Calculated properties

Formula  Case  Functional  Remark  Result
α-cristobalite SiO2(101) with 4.9 single silanols per nm²  surface O atom (bonded to H and Si, and to V of the adsorbate; donating an H bond to O; 0.1 Å below the adsorbate-free surface's top heavy atom) beside the adsorbed product of the step O-H* + VCl4 → O-VCl3* + HCl, coverage 0.61 per nm²  r2SCAN ΔSCF on r2SCAN+rVV10 geometries  its lab check passed, but had no case like this; the product may have lower forms  O 1s binding energy (referenced to the vacuum level of the adsorbate-free surface, calibrated to one measured line) 538.99 eV; binding energy offset of the oxygen 1s photoemission peak from the substrate's own peak 1.02 eV; initial-state contribution to the substrate-referenced oxygen 1s binding-energy shift 0.97 eV; O 1s final-state shift vs. the substrate line 0.05 eV
hydroxylated monoclinic ZrO2 (-111) facet with 4.5 μ-OH groups per nm²  O atom (in C11H19O2; bonded to C, and to Zr of the surface; accepting an H bond from O; one of 2 alike) of reacted 2,2,6,6-tetramethyl-3,5-heptanedione (enol) (split into C11H19O2 (on Zr) and H (on O)), coverage 0.56 per nm²  PBEsol ΔSCF on r2SCAN+rVV10 geometries  its lab check passed, but had no case like this; other products may be lower  O 1s binding energy (referenced to the vacuum level of the adsorbate-free surface, calibrated to one measured line) 536.39 eV; binding energy offset of the oxygen 1s photoemission peak from the substrate's own peak 1.56 eV
bare β-Ga2O3 (010) surface  surface O atom (bonded to 4 Ga; 1.6 Å below the adsorbate-free surface's top heavy atom) beside intact adsorbed MoF6, coverage 0.73 per nm²  HSE06 ΔSCF on r2SCAN+rVV10 geometries  its lab check passed, but had no case like this; the surface is metastable, as it has a lower form; partly dissociated, with a bond stretched by over 18%; at best metastable, as a reacted form is lower; a bond of the surface opens  O 1s binding energy (referenced to the vacuum level of the adsorbate-free surface, calibrated to one measured line) 536.73 eV; binding energy offset of the oxygen 1s photoemission peak from the substrate's own peak 0.44 eV
hydroxylated wurtzite ZnO(0001) surface with 5.6 OH per nm² in bridge sites  surface O atom (bonded to H and Zn, and to B of the adsorbate; donating an H bond to O; 0.6 Å above the adsorbate-free surface's top heavy atom) beside intact adsorbed BF3, coverage 0.92 per nm²  PBEsol ΔSCF on r2SCAN+rVV10 geometries  its lab check passed, but had no case like this; the slab has an unscreened polarization field; the slab's own field lowers the top's lines by roughly 0.2 eV against the substrate's; a bond of the surface opens  O 1s binding energy (referenced to the vacuum level of the adsorbate-free surface, calibrated to one measured line) 535.02 eV; binding energy offset of the oxygen 1s photoemission peak from the substrate's own peak 1.50 eV
hydroxylated monoclinic (-111) HfO2 with surface densities of 2.3 × 10¹⁴ cm⁻² terminal OH, 2.3 × 10¹⁴ cm⁻² bridging OH and 2.3 × 10¹⁴ cm⁻² H2O  O atom (in C5HF6O2; bonded to C; accepting 2 H bonds from O) of reacted hexafluoroacetylacetone (enol) (split into C5HF6O2 (on Hf) and H (on O)), coverage 0.76 per nm²  HSE06 ΔSCF on r2SCAN+rVV10 geometries  its lab check passed, but had no case like this; other products may be lower  O 1s binding energy (referenced to the vacuum level of the adsorbate-free surface, calibrated to one measured line) 536.80 eV; binding energy offset of the oxygen 1s photoemission peak from the substrate's own peak 2.07 eV
amorphous Al2O3 with a surface OH density of 7.2 nm⁻²  surface O atom (bonded to 3 Al, and to Hf of the adsorbate; 1.9 Å below the adsorbate-free surface's top heavy atom) beside intact adsorbed Hf(OiPr)4, coverage 0.45 per nm²  r2SCAN ΔSCF on r2SCAN+rVV10 geometries  its lab check passed, but had no case like this; one small patch, and a learned potential made the glass; the surface is metastable, as it has a lower form  O 1s binding energy (referenced to the vacuum level of the adsorbate-free surface, calibrated to one measured line) 535.74 eV; binding energy offset of the oxygen 1s photoemission peak from the substrate's own peak -0.29 eV; initial-state contribution to the substrate-referenced oxygen 1s binding-energy shift -0.33 eV; O 1s final-state shift vs. the substrate line 0.04 eV
TiN(001)–amorphous Al2O3–TiN(001) junction  added O atom (bonded to 6 Ti at 2.16 to 2.21 Å; 4.2 Å into the electrode from the electrode's outer plane) at O on N's site (4.2 Å into the electrode from the electrode's outer plane) in a stack  PBEsol ΔSCF on r2SCAN geometries  atoms' shifts narrowly missed their lab check; one small model of the interface; the stack has a lower, rebuilt form  O 1s core-electron binding energy (CEBE) from the Fermi level, with one-line calibration to experiment 531.51 eV
hydroxylated anatase TiO2(001) at a terminal OH coverage of 4.7 nm⁻²  surface O atom (bonded to Ti, and to Ti of the adsorbate; 0.1 Å below the adsorbate-free surface's top heavy atom) beside the adsorbed product of the step O-TiI3* + H2O → O-TiI2(OH)* + HI (earlier: TiI4 binds at O-H and loses I as HI), coverage 0.78 per nm²  PBEsol ΔSCF on r2SCAN+rVV10 geometries  its lab check passed, but had no case like this; the real surface's full reconstruction is left out; the product may have lower forms  O 1s binding energy (referenced to the vacuum level of the adsorbate-free surface, calibrated to one measured line) 536.01 eV; binding energy offset of the oxygen 1s photoemission peak from the substrate's own peak 0.32 eV
bare MgO (100) substrate  surface O atom (bonded to 5 Mg, and to W of the adsorbate; 0.3 Å above the adsorbate-free surface's top heavy atom) beside the adsorbed product of the step WF6 → WF5* + F*, coverage 0.71 per nm²  r2SCAN ΔSCF on r2SCAN+rVV10 geometries  its lab check passed, but had no case like this; the product may have lower forms  O 1s binding energy (referenced to the vacuum level of the adsorbate-free surface, calibrated to one measured line) 534.32 eV; binding energy offset of the oxygen 1s photoemission peak from the substrate's own peak 0.45 eV; initial-state contribution to the substrate-referenced oxygen 1s binding-energy shift 0.74 eV; O 1s final-state shift vs. the substrate line -0.29 eV
β-Si3N4(0001) termination carrying 6.0 OH + 6.0 NH per nm²  surface O atom (bonded to Si, and to Zn of the adsorbate; accepting an H bond from N; level with the adsorbate-free surface's top heavy atom) beside the adsorbed product of the step O-H* + ZnEt2 → O-ZnEt* + C2H6, coverage 0.67 per nm²  HSE06 ΔSCF on r2SCAN+rVV10 geometries  its lab check passed, but had no case like this; the surface is metastable, as it has a lower form; the product may have lower forms  O 1s binding energy (referenced to the vacuum level of the adsorbate-free surface, calibrated to one measured line) 536.35 eV
hydroxylated hexagonal La2O3(0001), with 10.0 OH per nm²  surface O atom (bonded to H and 2 La, and to Ti of the adsorbate; 0.1 Å above the adsorbate-free surface's top heavy atom) beside the adsorbed product of the step O-H* + Ti(NMe2)4 → O-Ti(NMe2)3* + HNMe2, coverage 0.83 per nm²  r2SCAN ΔSCF on r2SCAN+rVV10 geometries  its lab check passed, but had no case like this; one of several forms of this termination; the surface is metastable, as it has a lower form; the product may have lower forms; a little less sure, as it converged slowly  O 1s binding energy (referenced to the vacuum level of the adsorbate-free surface, calibrated to one measured line) 534.56 eV
amorphous InGaZnO4 with 6.9 OH per nm²  O atom (in C2H7O3Sn; bonded to C and Sn, and to Zn of the surface; accepting an H bond from O) of the adsorbed product of the step O-Sn(OMe)3* + H2O → O-Sn(OH)(OMe)2* + MeOH (earlier: Sn(OMe)4 monomer binds at O-H and loses OMe as MeOH), coverage 0.86 per nm²  r2SCAN ΔSCF on r2SCAN+rVV10 geometries  its lab check passed, but had no case like this; one small patch, and a learned potential made the glass; the surface is metastable, as it has a lower form; the product may have lower forms  O 1s binding energy (referenced to the vacuum level of the adsorbate-free surface, calibrated to one measured line) 536.56 eV; binding energy offset of the oxygen 1s photoemission peak from the substrate's own peak 2.01 eV; initial-state contribution to the substrate-referenced oxygen 1s binding-energy shift 1.03 eV; O 1s final-state shift vs. the substrate line 0.98 eV
amorphous Ta2O5 with a surface OH density of 4.7 nm⁻²  surface O atom (bonded to H and Ta, and to Hf of the adsorbate; level with the adsorbate-free surface's top heavy atom) beside the adsorbed product of the step O-H* + O-Hf(NMe2)3* → (O)2Hf(NMe2)2* + HNMe2 (earlier: Hf(NMe2)4 binds at O-H and loses NMe2 as HNMe2), coverage 0.79 per nm²  HSE06 ΔSCF on r2SCAN+rVV10 geometries  its lab check passed, but had no case like this; one small patch, and a learned potential made the glass; the surface is metastable, as it has a lower form; the product may have lower forms  O 1s binding energy (referenced to the vacuum level of the adsorbate-free surface, calibrated to one measured line) 537.35 eV; binding energy offset of the oxygen 1s photoemission peak from the substrate's own peak 2.04 eV
clean bixbyite Y2O3(111) surface  surface O atom (bonded to 3 Y, and to Mo of the adsorbate; 0.4 Å above the adsorbate-free surface's top heavy atom) beside reacted MoF6 (split into F5Mo (on O and Y) and F (on Y)), coverage 0.52 per nm²  r2SCAN ΔSCF on r2SCAN+rVV10 geometries  its lab check passed, but had no case like this; other products may be lower; less sure, as electrons probably drifted into a level that the hole pulls down  O 1s binding energy (referenced to the vacuum level of the adsorbate-free surface, calibrated to one measured line) 536.53 eV; binding energy offset of the oxygen 1s photoemission peak from the substrate's own peak 2.72 eV; O 1s final-state shift vs. the substrate line -0.19 eV
bare GaN (10-10) substrate  O atom (in O4Ru; bonded to Ru, and to N of the surface) of reacted RuO4 (split into O3Ru (on Ga and N) and O (on Ga)), coverage 1.01 per nm²  r2SCAN ΔSCF on r2SCAN+rVV10 geometries  its lab check passed, but had no case like this; other products may be lower; less sure, as electrons probably drifted into a level that the hole pulls down  O 1s binding energy (referenced to the vacuum level of the adsorbate-free surface, calibrated to one measured line) 537.41 eV
bare θ-TaN(0001), ending in Ta  O atom (bonded to 3 Ta of the surface; one of 2 alike) of reacted MoO2Cl2 (split into ClMo (on Ta), 2 × O (on Ta) and Cl (on Ta)), coverage 1.12 per nm²  PBEsol ΔSCF on r2SCAN+rVV10 geometries  its lab check passed, but had no case like this; the surface is metastable, as it has a lower form; other products may be lower  EB(O 1s) (EF = 0, calibrated to one experimental line) 530.68 eV